Calculated properties

crystal	space group	system	measured	theory	remark	result
B2 CoFe	Pm-3m	-	-	r²SCAN	doubtful: two programs disagree under PBEsol	density of states within about 0.4 eV of the Fermi energy 0.460 states/eV per atom
Mg4RhCu3	P4/mmm	neutral Mg-on-Cu antisite (site 3 of 3), 32-atom cell, from the pure elements	-	r²SCAN	-	formation energy E$_f$ 0.59 eV
monoclinic Mg$_{12}$S$_{10}$TeSe	C2	-	-	PBEsol	-	atomic volume 23.6 Å³ per atom
orthorhombic Fe$_5$Ga (100) surface	Cmmm	t$_{film}$ = 3.9 Å	-	PBEsol	-	work function 4.87 eV
15R-silicon carbide	R3m	Mn$_{Si}$ (site 2 of 5), substituted fraction x = 1/20	-	PBEsol+SOC	-	total spin moment per cell 3.003 μB; maximum spin magnetic moment on a single atom 2.732 μB; magnitude of the largest atomic orbital magnetic moment 0.001 μB
WTaAs3	C2/m	(100) surface, 16.6 Å film	-	HSE12s	-	theoretical electronic band gap 0.00 eV
Sc3Cd2InO8	Cm	neutral Li interstitial, 28-atom cell, from the pure elements	-	MS0	doubtful: it includes the strain energy of another functional's geometry	formation energy E$_f$ -0.13 eV
YScIrNi	F-43m	(110) surface, 4.6 Å film	-	HSE06	-	work function 3.02 eV
tetragonal ScHf$_2$Zn$_3$	P4/mmm	-	-	HSE12s	-	theoretical electronic band gap 0.00 eV
NbTa4Mo4	Imm2	-	-	PBEsol	-	density of states within about 0.4 eV of the Fermi energy 0.759 states/eV per atom; polycrystalline shear modulus in the Voigt-Reuss-Hill approximation 88.11 GPa; Young's modulus E in the Hill approximation 235.0 GPa; maximum zone-centre phonon frequency ω$_{max}$ of the modelled cell 239.4 cm^-1; energy relative to the composition-weighted average of NbMo$_8$ and NbTa$_8$ in their I4/mmm forms -130.2 meV atom⁻¹; ν$_H$ 0.334
trigonal BaIrGeO$_6$	P312	-	-	HSE06	not the ground state; doubtful	theoretical electronic band gap 1.08 eV
K2UO4	I4/mmm	V substituting for U, 20% V	-	HSE06	-	theoretical widest band gap in the vicinity of the Fermi level 3.028 eV; theoretical ε(lowest unoccupied) − ε(highest occupied) 0.364 eV; total spin moment per cell 1 μB; maximum spin magnetic moment on a single atom 0.271 μB
orthorhombic silicon diselenide	Ibam	Sb$_{Si}$, substituted fraction x = 1/16	-	vdW-DF-C09	-	total spin moment per cell 1 μB; maximum spin magnetic moment on a single atom 0.268 μB
coesite (silicon dioxide)	-	-	formation enthalpy = -906.31 kJ/mol (coesite, 298 K)	MACE-MPA-0 (machine-learned potential)	-	enthalpy of formation -2.94 eV per atom
cubic Sc$_2$CrH$_6$ (111) surface	Fm-3m	t$_{film}$ = 7.5 Å	-	PBEsol	-	surface energy σ 1.10 J m-2
cubic magnesium peroxide (MgO$_2$)	Pa-3	Ti$_{Mg}$, substituted fraction x = 1/16	-	PBEsol+DMFT	-	largest local d moment surviving at long times in the paramagnet 1.832 μB; maximum instantaneous local moment of a d shell 2.004 μB
triclinic Ta$_3$WMo$_8$	P1	V$_{Ta}^{×}$ (site 2 of 3), 24-atom host supercell, chemical potentials taken from the elemental phases	-	vdW-DF	doubtful: it includes the strain energy of another functional's geometry	formation energy E$_f$ 3.35 eV
PrIr2Ge2	P4/nmm	(100) surface, 4.2 Å film	-	PBEsol+SOC	-	surface energy σ 1.45 J m-2
orthorhombic NbW$_3$Se$_8$	Imm2	-	-	r²SCAN+rVV10	-	density of states within about 0.4 eV of the Fermi energy 0.266 states/eV per atom
Ba2Au6ZnGa	R-3m	Al substituting for Ga, 1 in 4	-	r²SCAN+SOC	-	density of states within about 0.4 eV of the Fermi energy 0.405 states/eV per atom
rhombohedral Sc$_3$Zr$_2$N$_4$ (10-11) surface	R-3m	t$_{film}$ = 11.0 Å	-	HISS	doubtful: it includes the strain energy of another functional's geometry	surface energy σ 2.71 J m-2
CaIrO3-type magnesium metagermanate	-	Au$_{Ge}$, substituted fraction x = 1/6	-	vdW-DF-cx	doubtful: the moment doesn't fit the electron count, so bands are partly filled on this k-mesh	total spin moment per cell 0.875 μB; maximum spin magnetic moment on a single atom 0.337 μB
LaPtRhGe$_2$	-	(100) surface slab, thickness: approx. 8 Å, indexing: ordered cell	-	optB88-vdW	-	work function 4.14 eV
monoclinic Ni$_4$Co$_3$In$_3$	P2/m	-	-	r²SCAN	-	density 8.346 g/cm³; ⟨d$_{NN}$⟩ 2.457 Å; lattice parameter a 5.039 Å; b-axis lattice constant 4.125 Å; c 7.292 Å; angle β between the conventional lattice vectors a and c 97.12 deg
orthorhombic Ni$_5$Ga$_6$ (001) surface	Immm	t$_{film}$ = 11.9 Å	-	HSE06	-	density of states within about 0.2 eV of the Fermi energy 0.318 states/eV per atom
tetragonal LaUAs$_2$ (110) surface	P4/mmm	t$_{film}$ = 5.9 Å	-	PBEsol+SOC	-	work function 3.37 eV
ScInGa2O6	Imm2	-	-	MACE-MPA-0 (machine-learned potential)	-	aggregate shear-wave velocity V$_S$ 3.583 km s⁻¹; θ$_D$ from elastic constants 525.6 K
MoP2	Cmc21	-	-	optB88-vdW	-	density of states within about 0.4 eV of the Fermi energy 0.181 states/eV per atom
tetragonal Pt$_7$AlGe$_2$ (100) surface	I4/mmm	t$_{film}$ = 6.0 Å	-	MACE-MPA-0 (machine-learned potential)	-	surface energy σ 1.63 J m-2
GdS2	P21/c	(001) surface, 3.9 Å film	-	PBEsol	-	theoretical electronic band gap 1.68 eV
tetragonal MgRuGa (110) surface	I4mm	t$_{film}$ = 13.5 Å	-	HSEsol+SOC	-	density of states within about 0.2 eV of the Fermi energy 0.331 states/eV per atom
tetragonal Zr$_2$Ni$_2$Sn (100) surface	P4$_2$/mnm	t$_{film}$ = 7.0 Å	-	HSE06	-	theoretical electronic band gap 0.00 eV